Calculated properties

formula & system & theory & remark & result \\
\hline
the reaction SiH3CH3* → SiH2CH3* + H* on Si-terminated CoSi2(111) precovered with 5.4 Co per nm² & 1.12 nm² cell & rev-vdW-DF2 & the saddle has no imaginary mode on a rigid slab & Si-H separation at the saddle point for the dissociating bond 2.18 Å; net atomic Bader charges summed over the adsorbate in the transition state -0.04 e; ΔE$_{ZPE}$‡ for the forward reaction -0.01 eV \\
splitting of surface-bound SiH$_{3}$Cl into surface-bound SiH$_{2}$Cl and H on the Co/Si-terminated (100) face of CoSi already carrying 8.5 adsorbed chlorine atoms per square nanometer & 1.17 nm² cell & rev-vdW-DF2 & the surface itself rearranges & Si-H separation at the saddle point for the dissociating bond 1.98 Å; TS imaginary mode frequency with a frozen slab (absolute value) 386 cm⁻¹; net atomic Bader charges summed over the adsorbate in the transition state 0.01 e; ΔE$_{ZPE}$‡ for the forward reaction -0.04 eV \\
reaction SiH$_{3}$CH$_{3}$* → SiH$_{2}$CH$_{3}$* + H* on Si-terminated Mo$_{3}$Si(110) precovered with 7.4 CH$_{3}$ per nm² & 1.35 nm² cell & rev-vdW-DF2 & the layer has a lower arrangement that the search missed; the layer rearranges into a higher form than its reference, and a lower one may exist & Si-H separation at the saddle point for the dissociating bond 2.89 Å; TS imaginary mode frequency with a frozen slab (absolute value) 414 cm⁻¹; net atomic Bader charges summed over the adsorbate in the transition state -0.97 e; ΔE$_{ZPE}$‡ for the forward reaction -0.04 eV \\